First-principles data

Within DFT-HSE06, a (110) slab of Zr3AlN (Cmcm) (t_film = 9.6 Å) is found to have a WF of 3.21 eV.

Within DFT-r2SCAN, a (110) slab of YSc4 (I4/m) (t_film = 10.4 Å) is found to have a WF of 3.05 eV.